Computed values

monoclinic HfO2(-111) hydroxylated to 2.3 bridged and 2.3 terminal OH groups/nm², S atom (bonded to H and C, and to Hf of the surface; donating an H bond to O) of intact adsorbed BuSH, at a coverage of 0.76/nm² by r2SCAN+rVV10 => S-H bond distance 1.37 Å, S-C bond distance 1.82 Å, distance from adsorbate S to the bonded surface Hf atom 2.85 Å, H···O distance of the donated hydrogen bond 1.87 Å, perpendicular height above the outermost heavy atom of the adsorbate-free substrate 1.0 Å
the reactant complex of the gas-phase oxidative addition Ir(acac)(CO) + HI → IrH(acac)I(CO), singlet; acac: acetylacetonate by ωB97X-D3(BJ) => I–H distance (bond broken in the reaction) 1.62 Å, Mayer bond order (MBO) of the I–H bond cleaved during the reaction 0.94, iridium–iodine distance for the bond that the reaction forms 2.55 Å, Mayer bond order of the new Ir–I bond made by the reaction 0.74, iridium–hydrogen distance for the bond that the reaction forms 3.31 Å, Mayer bond order of the new Ir–H bond made by the reaction 0.03
MeSO3H adsorbed on α-cristobalite SiO2(101) with 2.4 OSiMe3 and 2.4 OH per nm², adsorbed as the whole molecule, 0.61 per square nanometre by RPBE-D3//r2SCAN+rVV10 (remark: not checked against measurements; distant slab atoms move, so it may depend on the cell's size; one of several forms of this termination) => adsorption energy, negative when adsorption is favourable -0.67 eV
molecule of O2 occupying an interstice in an amorphous oxide of In and Ga in the atomic ratio 1:2, void-adjacent site where it sits as triplet O2 in charge state 0, neither O bonded to a metal by DD-PBE0 (remark: a learned potential made the glass; not checked against measurements, and a related check on crystals missed; one site in one model; includes a lasting rearrangement of the glass) => U_eff 0.17 eV
diamond cubic Si (Fd-3m, cubic), substitutional Mn impurity, charge 0, spin 3/2, about C3v symmetry, nucleus: Si with 4 Si at 2.34 to 2.36 Å, 5.92 Å from the atom with the most spin, mean of 3 alike by r2SCAN on HSE06 geometries (remark: may be spin-contaminated; the isotropic part lacks core polarization) => ²⁹Si a_iso -4.04 MHz, ²⁹Si dipolar hyperfine coupling T (A∥ = a_iso + 2T) -0.53 MHz
Si–H bond-breaking reaction of SiH(GeH3)F–H, a cluster model for SiGe, with OH⁻(aq), 3 additional explicit H₂O, etchant at 1 mol L⁻¹, associative reaction path by ωB97M-V/SMD//B3LYP-D4 (remark: this method missed its lab check; in ωB97M-V/SMD it lies below a neighboring minimum, so is no barrier from that side) => ΔG(TS3, H transfer) vs. separated reactants at 25 °C 9.8 kJ/mol
transfer of one H atom from adsorbed cyclo[CCHCHCHCHCH] to the surface, giving cyclo[CCCHCHCHCH]*, on the silicon-terminated (110) facet of Mo3Si by r2SCAN+rVV10//rev-vdW-DF2 (remark: not checked against measurements) => reaction energy for separately adsorbed reactants and products 0.40 eV
Mo(110)-(2×1) with 0.5 ML of O in threefold hollow sites, surface O atom (bonded to 3 Mo, and to Si of the adsorbate; 0.2 Å above the adsorbate-free surface's top heavy atom; one of 2 alike) beside reacted trisilylamine (split into H6NSi3 (on Mo and O) and 3 × H (on Mo)), at a coverage of 0.89/nm² by r2SCAN+rVV10 (remark: other products may be lower) => shortest O-Mo bond distance 2.09 Å, distance from O to its farthest bonded Mo neighbor 2.25 Å, interatomic distance of the O-Si bond (substrate to adsorbate) 1.69 Å
H at an O vacancy site in amorphous In Ga oxide with In and Ga in the atomic ratio 2:1 by DD-PBE0 (remark: a learned potential made the glass; not checked against measurements) => standard deviation over vacancy sites of the energy change per H on trapping H from H2 gas, charge 0 for the empty and +1 for the filled vacancy, Fermi level at the conduction band minimum (CBM) 0.22 eV, standard deviation over vacancy sites of the energy change per H on trapping H from H2 gas, charge +2 for the empty and +1 for the filled vacancy, Fermi level at the conduction band minimum (CBM) 0.53 eV
surface step TiCl4* + AlH2* → AlH2Cl* + TiCl3* on the aluminum-terminated (110) face of Al3Ti by optB88-vdW//rev-vdW-DF2 (remark: the same calculation in rev-vdW-DF2 missed its lab check) => activation barrier from reactants adsorbed at infinite separation 0.38 eV
the gas-phase dissociative ionization e⁻ + IrF4 → IrF3 + F⁺ + 2 e⁻ by PBE0-D3(BJ)//ωB97X-D3(BJ) (remark: not checked against measurements) => minimum energy thermochemically required for the reaction at 0 K 21.29 eV
oxygen vacancy near the a-Al2O3/a-InGaZnO4 interface, layer: amorphous InGaZnO4, distance from interface 1: 2.4 Å, bonded atoms: 2 Ga + 1 Zn by HSE06 (remark: one site in one model; one charge is only metastable; the glass itself may hold the carrier; a nearby site is lower; a lower state of another sort isn't counted; not converged with the cell's size; a lower structure may be missing; this method missed its lab check; includes rebonding) => vertical charge transition level above the VBM of amorphous InGaZnO4 (charge +1 → +2) 1.06 eV, E(q = +2, geometry of q = +1) − E(q = +2, relaxed geometry) 1.90 eV, offset ΔQ of the potential energy minima in the configuration coordinate diagram, +2/+1 16.2 amu^½ Å
CF3COOH adsorbed on the bare (111) facet of Rh, adsorbed as the whole molecule, 1.01 per square nanometre by r2SCAN+rVV10 (remark: this method missed its lab check) => adsorption energy, negative when adsorption is favourable -1.11 eV
amorphous In-Ga-Zn oxide (In:Ga:Zn = 2:1:3), Zn atom (bonded to 4 O; 2.74 Å from the defect) at interstitial H (charge +1; as a hydroxyl; nearest metals Zn at 2.3 Å, Zn at 2.3 Å, Zn at 2.7 Å, Zn at 2.7 Å and Ga at 2.8 Å) by r²SCAN (remark: not checked against measurements; a learned potential made the glass; without the cell's charged background, about 0.2 eV higher per unit of positive charge; with the core hole its sign may differ) => initial-state Zn 1s core-level binding energy shift relative to the Zn average in the defect-free film 0.29 eV, initial-state Zn 1s core-level shift (CLS) from the same atom's binding energy in the pristine structure 0.33 eV
hcp Ru(0001) / one sheet of 2H-MoS2 / hcp Ru(0001) junction, stack given bottom to top, 4:3:4 coincidence cells, strain up to 1%, sequential in-plane rotations 30° then 30° of the close-packed rows relative to the layer below, sheet referenced to its zigzag rows by PBEsol + Landauer transport (remark: the same calculation in r2SCAN missed its lab check on sharp joins of pure metals; an idealized interface) => specific resistance (resistance × area) 1.88 fΩ m², mean electron reflectance 75.9 %, Landauer conductance per unit area 0.4038 ×10¹⁵ S/m²
a free-standing (11-20) film of 10 cation layers cut from wurtzite (P63mc) GaN, in-plane lattice relaxed, with areas as cut, bare by PBEsol on r2SCAN+rVV10 geometries (remark: not checked against measurements) => surface energy per unit area (mean of both faces) 1.9 J m-2, E − E_bulk(wurtzite, P63mc) 332.8 meV per cation, absolute difference in E_vac between the top and bottom surfaces 0.00 eV
ZnTe (F-43m, cubic), substitutional Ta impurity at the Zn site by DD-RSH-CAM => Ta–Te nearest-neighbour bond length for charge +2 2.66 Å, tantalum displacement from the lattice site in the +2 charge state 0.08 Å, Ta–Te nearest-neighbour bond length for charge +1 2.70 Å, tantalum displacement from the lattice site in the +1 charge state 0.06 Å, Ta–Te nearest-neighbour bond length for charge 0 2.71 Å, tantalum displacement from the lattice site in the 0 charge state 0.19 Å
reaction TiCpCl3* + H* → TiCl3* + CpH* on Al-terminated γ-TiAl(110) by RPBE//rev-vdW-DF2 (remark: this method puts whole depositions too far uphill; may include the slab's own magnetism) => reaction energy for separately adsorbed reactants and products 0.59 eV
In5Bi3 (I4/mcm), r2SCAN structure by r2SCAN+SOC + Boltzmann transport with a constant mean free path (remark: the same calculation in r2SCAN missed its lab check; without dispersion, so weakly bound layers or chains may lie too far apart; a component's sign depends on the scattering that is assumed; may not be converged) => weak-field ordinary Hall coefficient at 295 K with the magnetic field along the a axis -17.0 ×10⁻¹⁰ m³/C, initial slope dρ_H/dB of the ordinary Hall resistivity at 295 K for B ∥ c (negative if electron-like) 1.50 ×10⁻¹⁰ m³/C, orientation-averaged normal Hall coefficient at 295 K (low field, negative for n-type conduction) -10.8 ×10⁻¹⁰ m³/C
Cu (Fm-3m, cubic), step along [010] on the (100) surface, vicinal model: unreconstructed (701), single-height steps, terrace width = 12.5 Å by r2SCAN+rVV10 on rescaled PBEsol geometries (remark: this method missed its lab check) => E_step per period along the step 324 meV, step formation energy β per unit length 90.8 meV/Å
TiN(111) with a full monolayer of O at the next-layer N lattice sites and 1/3 ML H bonded to O, reaction O-H* + Ru(EtCp)2 → O-Ru(EtCp)* + EtCpH (Ru(EtCp)2 = bis(ethylcyclopentadienyl)ruthenium) at a full inhibitor layer of trimethoxy(propyl)silane (bound by Si(nPr)(OMe)3 + H* → SiC5H13O2* + CH4O; 1.8 per nm²), 1.62 nm² supercell, gas pressure 10 Pa by transition-state theory on rev-vdW-DF2//r2SCAN+rVV10 (remark: not checked against measurements; an unconfirmed saddle; with estimated vibrations) => log10 of the site-normalised net rate (s⁻¹) at 150 °C, parallel reactions not considered -26.8, log10 of the site-normalised net rate (s⁻¹) at 250 °C, parallel reactions not considered -21.9, log10 of the site-normalised net rate (s⁻¹) at 350 °C, parallel reactions not considered -18.5
LuRh4B4 (P42/nmc), r2SCAN structure by r2SCAN + Boltzmann transport with a constant mean free path (remark: this method missed its lab check) => weak-field ordinary Hall coefficient at 295 K with the magnetic field along the a axis -0.378 ×10⁻¹⁰ m³/C, initial slope dρ_H/dB of the ordinary Hall resistivity at 295 K for B ∥ c (negative if electron-like) -2.97 ×10⁻¹⁰ m³/C, orientation-averaged normal Hall coefficient at 295 K (low field, negative for n-type conduction) -1.24 ×10⁻¹⁰ m³/C
decomposition of chemisorbed or physisorbed CNC(CH3)NC to surface-bound CNC(CH2)NC and H on Co/Si-terminated CoSi(100) by RPBE//rev-vdW-DF2 => activation barrier relative to the adsorbed reactant 1.49 eV
ZnInGaO4 (R3m, rhombohedral), substitutional Sn impurity at the Zn site, ordered host, 1×10²⁰ defects per cm³ in charge state +2, excluding free-carrier scattering by PBEsol (partly with r2SCAN force constants) + T-matrix and Boltzmann transport (remark: the same calculation in r2SCAN missed its lab check on dopants that give free carriers; the defect's scattering is probably a little low; the real, disordered material conducts heat much less well) => mean defect-induced phonon scattering rate at 0.5 THz 0.017 ns⁻¹, mean defect-induced phonon scattering rate at 1 THz 0.28 ns⁻¹, mean defect-induced phonon scattering rate at 1.5 THz 1.7 ns⁻¹, mean defect-induced phonon scattering rate at 2 THz 10 ns⁻¹, mean defect-induced phonon scattering rate at 3 THz 47 ns⁻¹, mean defect-induced phonon scattering rate at 4 THz 37 ns⁻¹